Calculated properties

formula & symmetry & system & functional & remark & result \\
\hline
Pt adsorbed on free-standing single-layer GaS & - & - & r²SCAN+rVV10 & such values missed their lab check & (+1/0) charge transition level above the VBM -0.06 eV; donor ionization energy (+1/0) 2.86 eV; CTL (+1/0) w.r.t. vacuum -6.55 eV; acceptor ionization energy (0/−1) 2.35 eV; (0/−1) charge transition level below the CBM 0.45 eV; CTL (0/-1) w.r.t. vacuum -4.14 eV \\
monoclinic ZrO$_2$ & P2$_1$/c & carbon on the oxygen site (C$_\text{O}$), O site surrounded by 4 Zr atoms averaging 2.21 Å away, m$_{tot}$(q = -1) = 1 μB, m$_{tot}$(q = -2) = 0 μB & r²SCAN & one charge is never the lowest (negative U); this method missed its lab check & (−1/−2) charge transition level above the VBM 2.10 eV; (−1/−2) charge transition level below the CBM 2.05 eV \\
MgZnSe2 & P-4m2 & Pd on Zn's site, an ordered alloy & HSE06 & less sure for a partly filled d or f shell; the host's gap may be too narrow & (+1/0) charge transition level above the VBM 0.43 eV; donor ionization energy (+1/0) 2.51 eV; acceptor ionization energy (0/−1) 1.55 eV; (0/−1) charge transition level below the CBM 1.39 eV \\
sphalerite (ZnS) & - & bromine on the sulfur site (Br$_\text{S}$) & r²SCAN with HSE06 band edges + a hydrogenic model with r²SCAN's band mass & the host's gap may be too narrow; this method missed its lab check & (+1/0) charge transition level above the VBM 3.34 eV; donor ionization energy (+1/0) 0.04 eV \\
rutile GeO2 & P42/mnm & Rh on Ge's site, net spin 1 μB at charge 0 and 0 μB at charge -1 & HISS & this method missed its lab check & acceptor ionization energy (0/−1) 2.26 eV; (0/−1) charge transition level below the CBM 2.78 eV \\
Si$_2$CN$_4$ & Aea2 & rhenium on the carbon site (Re$_\text{C}$) & HSE06 & spin-orbit coupling matters here, and is left out; less sure for a partly filled d or f shell; a charge may not be stable; the carriers may be the host's own; the host's gap may be too narrow & (+3/+2) charge transition level above the VBM 0.27 eV; (+3/+2) charge transition level below the CBM 5.51 eV; (−1/−2) charge transition level above the VBM 4.62 eV; (−1/−2) charge transition level below the CBM 1.16 eV; (−2/−3) charge transition level above the VBM 4.67 eV; (−2/−3) charge transition level below the CBM 1.11 eV \\
alpha-Al$_2$O$_3$ & R-3c & silicon–silicon defect pair (Si$_\text{Al}$–Si$_\text{Al}$), most stable geometry for each charge state & HSE06 & the pair may not be bound; not checked against measurements & (+2/−2) charge transition level above the VBM 6.45 eV; linear pressure coefficient of ε(+2/-2) − E$_{VBM}$ 40 meV/GPa; pressure coefficient of the (+2/-2) transition level relative to the conduction band, as depth below the CBM 11 meV/GPa \\
cubic diamond (C) & - & cadmium at a substitutional site (Cd$_\text{C}$), total spin moment of 1 μB in the -1 charge state and 0 μB in the -2 charge state & r²SCAN & this method missed its lab check & (−1/−2) charge transition level above the VBM 3.07 eV; (−1/−2) charge transition level below the CBM 1.29 eV \\
AlAs & - & hydrogen–vacancy defect pair (H$_\text{i}$–Vac$_\text{Al}$), most stable geometry for each charge state & HSE06 & the spin is unsure; not checked against measurements & acceptor ionization energy (0/−1) 0.68 eV; linear pressure coefficient of ε(0/-1) − E$_{VBM}$ -10 meV/GPa; pressure coefficient of the (0/-1) transition level relative to the conduction band, as depth below the CBM -10 meV/GPa \\
InGaZnO$_4$ & P2/m & fluorine–lithium defect pair (F$_\text{i}$–Li$_\text{Zn}$), no cation disorder, net spin moment per supercell 2 μB in charge state 0 and 1 μB in charge state -1 & HISS & the same atoms are lower as another defect; this method missed its lab check & acceptor ionization energy (0/−1) 1.39 eV; (0/−1) charge transition level below the CBM 2.65 eV \\
B-Nb$_2$O$_5$ & - & strontium on the niobium site (Sr$_\text{Nb}$) & r²SCAN with HSE06 band edges & a charge may not be stable; the host's gap is unsure; the carriers probably lie mostly on the host's atoms & (+1/0) charge transition level above the VBM 1.56 eV; donor ionization energy (+1/0) 2.50 eV; acceptor ionization energy (0/−1) 1.70 eV; (0/−1) charge transition level below the CBM 2.36 eV \\
2H-MoTe$_2$ & - & strontium on the molybdenum site (Sr$_\text{Mo}$) & G0W0@r²SCAN + r²SCAN+rVV10 relaxation energies & not converged with the cell's size; not checked against measurements & acceptor ionization energy (0/−1) 0.34 eV \\